Fe2Mo3O12 (Pbcn) by r2SCANh -> net moment 0.00 μB/atom
AgMgIn2V3O12 (C2/c) by PBEsol -> net moment 0.00 μB/atom
Ag2MgO2 (R-3m) by r2SCAN -> net moment 0.00 μB/atom
Ba2NiF6 (P-3m1) by r2SCAN+U+rVV10 (remark: the magnetic order is undecided) -> net moment 0.00 μB/atom
CsDyRu4Ge2As2 (P4/mmm) by r2SCAN (remark: 4f moments left out) -> net moment 0.00 μB/atom
Na10H(CH3)(CN2)4 (P-1) by r2SCAN+rVV10 -> net moment 0.00 μB/atom
Mg6In2N (P4/mmm) by r2SCAN -> net moment 0.00 μB/atom
YCuAl (P-62m) by r2SCAN -> net moment 0.00 μB/atom
Al3TeS2 (Cm) by HSEsol -> net moment 0.00 μB/atom
Ir8Pd3Hg3CdGa9 (Pmm2) by r2SCAN -> net moment 0.00 μB/atom
NaBiCu23As7S32 (P-42m) by HSEsol -> net moment 0.00 μB/atom
Gd3LuMgSi3O13 (P6_3) by HSE06 (remark: the magnetic order is undecided) -> net moment 0.33 μB/atom